Calculated properties

Crystal, Space group, Method, Calculated direct band gap with SOC [eV]
PbMgHg₂F₈, "P2/m, #10", r²SCAN, 3.30